DFT results

When MgHgIn4Se8 [Pm] is calculated with r2SCAN+rVV10, the calculated band gap is 0.4 eV.
When BaCaSiO4 [Pnma] is calculated with HSE06, the calculated band gap is 6.5 eV.
We ran HSEsol on Mg15AlTe8Se8 [Cm] and found that its calculated band gap is 2.2 eV.
We ran r2SCAN on Sc4C2SI [R-3m] and found that its calculated band gap is 0.0 eV.